compound & symmetry & case & functional & lowest ω_opt(Γ) (< 0 if imaginary) [cm⁻¹] \\
\hline
PbSnS2 & R-3m & on the lattice of PbSnSe2 & DFT-PBE & -91.87 \\
CdHgV2O7 & C2, #5 & - & SevenNet-l3i5 (machine-learned potential) & 20.42 \\
hexagonal tungsten mononitride & P-6m2, #187 & under uniaxial strain of -0.8% in the [1-100] direction & SevenNet-0 (machine-learned potential) & 302.2 \\
TiSi2C3 & P6_3mc, #186 & - & DFT-PBE & 58.42 \\